{"formula": "dimerized Si(100)-(2×1) with one terminal Si-F bond per dimer atom", "case": "etch step (*Si)2(*SiF)SiF + HCl(g) → (*Si)2SiClF + *SiHF (HCl breaking the Si-Si dimer bond), in-plane cell area of 1.18 nm²", "xc": "r2SCAN+rVV10", "newly formed Si–Cl bond distance in the product state [Å]": 2.04, "newly formed Si–H bond distance in the product state [Å]": 1.47}